Calculated properties

Crystal & Space group & System & Theory & Remark & Result \\
\hline
Ta$_{3}$Ni & Pm-3n & - & OFR2 & - & density of states N(E) averaged over approximately E$_{F}$ ± 0.2 eV 0.949 states/eV per atom \\
AgMnS2 & P63/mmc & on the lattice of AgNiS2 & PBEsol+SOC & doubtful & density of states N(E) averaged over approximately E$_{F}$ ± 0.2 eV 0.390 states/eV per atom \\
Co$_{2}$NiCu$_{2}$Al$_{5}$ & Cm & constrained to the Ru$_{2}$NiCu$_{2}$Al$_{5}$ lattice & DFT (r2SCAN) & - & density of states N(E) averaged over approximately E$_{F}$ ± 0.2 eV 0.466 states/eV per atom \\
RuCo3Ag & R3m & at 8 GPa & TM & - & density of states N(E) averaged over approximately E$_{F}$ ± 0.2 eV 1.149 states/eV per atom; degree of spin polarisation around E$_{F}$ -36.31 %; maximum atom-resolved spin moment 1.789 Bohr magnetons \\
cubic perovskite SrNbO$_{3}$ & - & biaxially strained by +0.8% in the (111) plane & DFT (LDA) & - & density of states N(E) averaged over approximately E$_{F}$ ± 0.2 eV 0.240 states/eV per atom \\
ScSn$_{2}$N$_{3}$ & P-3m1 & - & AM05 & - & density of states N(E) averaged over approximately E$_{F}$ ± 0.2 eV 0.160 states/eV per atom \\
Ti$_{3}$C$_{2}$N & Immm & external pressure of 9 GPa & vdW-DF3-opt2 & - & density of states N(E) averaged over approximately E$_{F}$ ± 0.2 eV 0.258 states/eV per atom \\
ZnAgSb & P63mc & - & rMS-RPBEl & doubtful & density of states N(E) averaged over approximately E$_{F}$ ± 0.2 eV 0.367 states/eV per atom \\